Calculated properties

Cu on the Co site at the Σ3 (112)[1-10] symmetric tilt GB in CaF₂-type CoSi2, 0.96 solute atoms per nm² / DFT-r2SCAN / minimum Cu-Si internuclear distance: 2.31 Å / minimum Cu-Co internuclear distance: 2.41 Å / Cu solute Bader net charge: -0.65 e / segregation-induced normal expansion of the grain boundary, relative to the undecorated boundary: 0.02 Å